Computed values

formula  space group  system  method  remark  result
Ba4 Ga4 Se12 Sn1  No. 114  -  r²SCAN+rVV10  -  formation energy -1.4 eV/atom
Ga15 In16 Sb32 W1  No. 119  -  r²SCAN+rVV10  -  formation energy -0.1 eV/atom
TaBe2  Fd-3m  (111) surface  DFT (r2SCAN)  -  adsorption energy of F by r2SCAN -2.191 eV
Al15 As8 Bi8 Os1  No. 5  -  r²SCAN+rVV10  the magnetic order is undecided  net magnetic moment 0.0 μB/atom
Co1 La1 N3  No. 12  -  r²SCANh  -  volume 16 Å³/atom
Sr2CrO5  C2/m  -  r²SCAN+U  -  volume 16 Å³/atom
La12Bi3NbO28  P2/m  no spin  r²SCANh  -  volume 16 Å³/atom
Mo6 O24 Zn7  No. 2  -  r²SCAN+U  -  formation energy -1.8 eV/atom